amorphous InGaZnO4, O atom (of a hydroxyl; neighbours Zn at 1.93 Å (which has 4 O), In at 2.13 Å (6 O), Zn at 2.17 Å (5 O); H at 0.979 Å; 0.98 Å from the defect) at interstitial H (charge +1; as a hydroxyl; nearest metals Zn at 2.2 Å, Zn at 2.4 Å, In at 2.5 Å, Ga at 2.7 Å and Ga at 2.8 Å), 1 eV broadening, energy scale calibrated to ZnO's measured peak
functional: r²SCAN with half a core hole
remark: not checked against measurements; a learned potential made the glass
O K-edge XANES peak cross-section (only peak): 1.51 Mb